DFT results

| formula | space group | system | method | result |
|---|---|---|---|---|
| Ni2MnS3 | P6_3/mmc, hexagonal | - | r²SCAN | B_0 101 GPa |
| CdIn2SnP4(100) surface | I-4, tetragonal | - | r2SCAN+rVV10 | surface formation energy 0.90 J m⁻² |
| Mo2O3 | P-31c, trigonal | - | r2SCAN+U | mean atomic volume 11.9 Å³ per atom |
| ordered In0.5Ga0.5Te0.5Se0.5 | R3m, rhombohedral | temperature: 600, bands: hse06, carriers: electrons, doping: 19 | AMSET without the carriers' screening of phonons (r2SCAN's bands fitted to HSE06's, with spin-orbit coupling) | AMSET thermopower at n = 10¹⁹ cm⁻³ and T = 600 K -332 uV/K; maximum n-type power factor at 600 K (AMSET) 24.6 μW/(cm K²); n-type PF_max at 600 K (AMSET, best axis) 25.1 μW/(cm K²); AMSET n-type PF_best/PF_worst at 600 K and the optimal doping for the best axis 1.0; ZT at optimal n-type doping (T = 600 K, assumed κ_L) 0.91 |
| Al2WN3 | I4/mmm | - | r²SCAN | maximum on-site magnetic moment 0.51 μB; saturation magnetisation μ_0M_s 0.00 T; absolute spin polarisation at the Fermi level 0.00 %; energy change from FM to the most stable non-FM ordering -26 meV per magnetic atom |
| ScTi2W2MoC6 | R3m, rhombohedral | - | r²SCAN | mean atomic volume 10.4 Å³ per atom |
| Y2O2Se | P6_3/mmc, hexagonal | - | r2SCAN+rVV10 | mean atomic volume 17.2 Å³ per atom |
| MnFeN2(100) surface | P-4m2, tetragonal | - | r²SCAN | work function Φ 4.60 eV |
| K2SnP2 | Ibam, orthorhombic | - | r2SCAN+rVV10 | B_0 26 GPa |
| CdTe3 | Cc, monoclinic | temperature: 600, bands: hse06, carriers: holes, doping: 19 | AMSET without the carriers' screening of phonons (r2SCAN's bands fitted to HSE06's, with spin-orbit coupling) | fraction of hole scattering due to polar phonons in the pure crystal at 600 K 81 %; Fröhlich scattering rate for holes in the pristine material at 600 K 110.4 per ps; p-type conductivity at p = 10¹⁹ cm⁻³ and 600 K (AMSET) 34 S/cm; AMSET-predicted Seebeck coefficient α at n_h = 10¹⁹ cm⁻³ and T = 600 K 473 uV/K |
| RuOs3Ge4 | R3, rhombohedral | - | r2SCAN+rVV10 | shear modulus G 81 GPa; modulus of elasticity 214 GPa |
| ZrSn2O6 | Pmn21 | - | a fit to the RPA's screening (on r2SCAN's bands) | inverse screening length 1.41 Å⁻¹ |
| HgB2S2 | P-3m1 | - | r2SCAN+rVV10 | D_calc 5.86 g/cm³; signed distance to the hull of all other phases (positive above) 39 meV/atom; atomization energy per atom 4.25 eV/atom; electronic density of states at the Fermi level N(E_F) 0.03 per eV per atom |
| Mg3ZnInAsSe4(11-20) surface | R3m, rhombohedral | - | r²SCAN | surface formation energy 0.51 J m⁻² |
| BaHgSn | P63/mmc | (10-11) surface | r²SCAN | work function Φ 2.59 eV |
| NiO(OH) | Pnma, orthorhombic | - | r2SCAN+U | shear modulus G 73 GPa; modulus of elasticity 183 GPa |